DFT results

[r2SCAN meta-GGA] Zr₆Al₂GaC₃ (C2/m, monoclinic): shortest distance from Zr to its first shell of neighbours = 2.296 Å, longest distance from Zr to its first shell of neighbours = 2.306 Å
[r2SCAN meta-GGA] BaZrAsPO8 (Cm): shortest distance from Zr to its first shell of neighbours = 2.035 Å, longest distance from Zr to its first shell of neighbours = 2.107 Å
[r2SCAN meta-GGA] Cu₂ZrTe₃ (C2/m, monoclinic): shortest distance from Zr to its first shell of neighbours = 2.760 Å, longest distance from Zr to its first shell of neighbours = 3.151 Å
[r2SCAN+D3(BJ)] HfZrTiS6 (Cm): shortest distance from Zr to its first shell of neighbours = 2.532 Å, longest distance from Zr to its first shell of neighbours = 2.582 Å
[r2SCAN meta-GGA] Ba2YZrO6 (C2/m): shortest distance from Zr to its first shell of neighbours = 2.097 Å, longest distance from Zr to its first shell of neighbours = 2.100 Å